Computed values

- BaIr8P4 (I4/m), (110) surface, 14.6 Å film: r²SCAN+SOC electronic DOS in a window of about ±0.2 eV centered on the Fermi energy 0.379 states/eV per atom
- SnCuNb2 (P4/mmm, no. 123), neutral Nb-site vacancy, supercell size: 32 atoms, reference: pure elements: r²SCAN+SOC (remark: doubtful: it includes the strain energy of another functional's geometry) defect formation energy 1.4 eV
- Ga2Ag3Sc2 (Cmmm, no. 65): r²SCAN+D3(BJ)-ATM calculated band-gap energy 0.0 eV
- ZnCu2GeTe2Se2 (Fmm2, no. 42): PET-MAD-S 1.6 (machine-learned potential) polycrystalline shear modulus in the Voigt-Reuss-Hill approximation 25.64 GPa, E_Hill 66.89 GPa, highest Γ-point phonon frequency of the simulation cell 233.8 1/cm, formation energy referenced to the I-42m phases of Cu2ZnGeTe4 and Cu2ZnGeSe4 17.96 meV/atom, polycrystalline Poisson's ratio ν (Hill average) 0.304, longitudinal wave velocity of the polycrystalline aggregate 3.982 km/s
- Ti2Si3C5 (Imm2, no. 44), neutral Si on the Ti site, supercell size: 50 atoms, reference: pure elements: DFT (PBEsol) (remark: doubtful: the cell isn't fully relaxed) defect formation energy -0.1 eV
- ZnRh2B (P21/m, no. 11), neutral Zn-site vacancy, supercell size: 32 atoms, reference: pure elements: DFT (PBEsol) defect formation energy 2.1 eV
- Zn2Lu (Imma, no. 74), (1 1 0) slab, 7.3 Å thick: DFT (PBEsol) vacuum work function 3.5 eV
- 12H-CdI2 (P-3m1, no. 164), nanosheet, thickness 1 layer: DFT (LDA) conduction band minimum below the vacuum level 3.7 eV